Computed values

1. monoclinic AgCdCuSe4Sn (No. 5): DFT (PBEsol) energy of mixing from Cu2CdSnSe4 and Ag2CdSnSe4 in the I-42m structure -2.340 meV/atom